DFT results

Formula & Space group & Method & Result \\
\hline
Ni$_{4}$Si & I4/m, #87 & r2SCAN meta-GGA & λ$_{ep}$⟨(ħω)²⟩ with the r²SCAN functional 110 meV²; ω$_{log}$ (r2SCAN) 22.0 meV \\
Ti$_{4}$GaN$_{2}$ & Cmcm, #63 & r2SCAN meta-GGA & λ$_{ep}$⟨(ħω)²⟩ with the r²SCAN functional 447 meV²; logarithmically averaged phonon energy ħω_log 29.6 meV \\
Pt2CuAl & P4/mmm & r2SCAN meta-GGA & λ$_{ep}$⟨(ħω)²⟩ with the r²SCAN functional 47 meV²; ω$_{log}$ (r2SCAN) 11.5 meV \\
half-Heusler MgPdSb & - & r2SCAN meta-GGA & λ$_{ep}$⟨(ħω)²⟩ with the r²SCAN functional 97 meV²; ω$_{log}$ (r2SCAN) 13.4 meV; μ₀H_c(0 K) 0 mT \\